Simulation summary

monoclinic HfO2 (P2_1/c, no. 14), H–O defect pair (H_i–O_i), charge 0, spin 1/2, about C1 symmetry, nucleus: Hf with 7 O at 2.04 to 2.24 Å, 4.32 Å from the atom with the most spin | r²SCAN on HSE06 geometries (remark: this charge is never the stable one; the isotropic part lacks core polarization) | isotropic hyperfine coupling constant of ¹⁷⁷Hf 7.64 MHz | ¹⁷⁷Hf anisotropic hyperfine parameter b (A∥ = a + 2b) 1.26 MHz